Cs2NaAlAs2 (cesium sodium aluminum arsenide) (Ibam, No. 72) was studied in r2SCAN+rVV10, where its formation energy equals -0.75 eV per atom.

AlPO4 (Cm, No. 8) was studied in GGA-PBE, where its total magnetic moment per atom equals 0.00 Bohr magnetons per atom.

Be3Fe2Zr3O12 (beryllium iron zirconium oxide) (Ia-3d, No. 230) was studied in r2SCAN+U, where its mass density equals 5.23 g/cm³ and its E_hull (compound itself excluded from the hull) equals 79 meV per atom.

Within r2SCAN+D3, OsC3O3I3 (P-1, No. 2) is found to have a calculated band gap of 1.24 eV.

InVWO7 (indium vanadium tungsten oxide) (R3, No. 146) was studied in r2SCAN meta-GGA, where its calculated smallest direct gap equals 4.03 eV.

Within HSE06 hybrid DFT, Ba2ZnH6 (barium zinc hydride) (Fm-3m, No. 225) is found to have a calculated band gap of 2.77 eV.

Within GGA-PBE, LaV2B6 (lanthanum vanadium boride) (Immm, No. 71) is found to have an average volume per atom of 10.1 Å^3/atom.

When MnCl2 (R-3m) is measured, the formation enthalpy is -482.4 kJ/mol (298 K). Within PBE+U, MnCl2 (manganese chloride) (I-42d, No. 122) is found to have a formation energy of -1.62 eV per atom.